Calculated properties

Calculations on Ca4GeS5 in I4, #79 with PET-OMat-S (machine-learned potential) yield a G_H of 35.55 GPa, an E_VRH of 87.32 GPa, a C11 of 115.5 GPa, a C12 of 27.71 GPa, a C13 of 20.06 GPa and a C33 of 115.5 GPa.
With MACE-MPA-0 (machine-learned potential), we obtain for CaMg3B16 in Pm a G_H of 91.22 GPa, an E_VRH of 232.1 GPa, a maximum zone-centre vibrational frequency of the computational cell of 1024 1/cm, a ΔE_mix vs. Pnma MgB4 and Pnma CaB4 of 8.356 meV per atom, a Poisson's ratio (Voigt–Reuss–Hill average) of 0.272 and a longitudinal wave speed c_L in a polycrystal of 10.58 km/s.